{"formula": "Nb4CuSi", "sg": "P4/mcc, tetragonal", "case": "at the r2SCAN equilibrium geometry", "xc": "LAK + Boltzmann transport with a constant mean free path", "remark": "not checked against measurements", "orbital magnetoresistance with the field perpendicular to the current (three-axis average, field × mean free path = 100 T nm) [%]": 3.1, "orbital magnetoresistance with the field perpendicular to the current (three-axis average, field × mean free path = 1000 T nm) [%]": 56, "orbital LMR at B × MFP = 100 T nm (mean of three axes) [%]": 1.1, "orbital LMR at B × MFP = 1000 T nm (mean of three axes) [%]": 16}
{"formula": "LiPtAl2", "sg": "Fm-3m", "case": "r2SCAN structure", "xc": "LAK + Boltzmann transport with a constant mean free path", "remark": "not checked against measurements", "orbital magnetoresistance with the field perpendicular to the current (three-axis average, field × mean free path = 100 T nm) [%]": 0.53, "orbital magnetoresistance with the field perpendicular to the current (three-axis average, field × mean free path = 1000 T nm) [%]": 18, "orbital LMR at B × MFP = 100 T nm (mean of three axes) [%]": 0.44, "orbital LMR at B × MFP = 1000 T nm (mean of three axes) [%]": 15}
{"formula": "Y3Tl5", "sg": "Cmcm, orthorhombic", "case": "r2SCAN cell and atomic positions, with c > a > b", "xc": "LAK + Boltzmann transport with a constant mean free path", "remark": "not checked against measurements", "orbital magnetoresistance with the field perpendicular to the current (three-axis average, field × mean free path = 100 T nm) [%]": 4.9, "orbital magnetoresistance with the field perpendicular to the current (three-axis average, field × mean free path = 1000 T nm) [%]": 79, "orbital LMR at B × MFP = 100 T nm (mean of three axes) [%]": 2.1, "orbital LMR at B × MFP = 1000 T nm (mean of three axes) [%]": 24}
{"formula": "mitrofanovite Pt3Te4", "sg": "R-3m, rhombohedral", "case": "at the r2SCAN equilibrium geometry", "xc": "LAK + Boltzmann transport with a constant mean free path", "remark": "not checked against measurements; without dispersion, so weakly bound layers or chains may lie too far apart", "orbital magnetoresistance with the field perpendicular to the current (three-axis average, field × mean free path = 100 T nm) [%]": 1.2, "orbital magnetoresistance with the field perpendicular to the current (three-axis average, field × mean free path = 1000 T nm) [%]": 43, "orbital LMR at B × MFP = 100 T nm (mean of three axes) [%]": 1.3, "orbital LMR at B × MFP = 1000 T nm (mean of three axes) [%]": 45}